Sn3Ti2C5 (space group P3m1, no. 156) by PET-MAD-S 1.6 (machine-learned potential) → elastic stiffness constant C44 81.59 GPa, ν_VRH 0.282, polycrystalline P-wave velocity 6.394 km s⁻¹, speed of sound (shear waves, polycrystal) 3.524 km s⁻¹, Debye temperature from elastic wave velocities 477.8 K
CaB2SiS6 (space group P1, no. 1) by r²SCAN → me* 0.49 m₀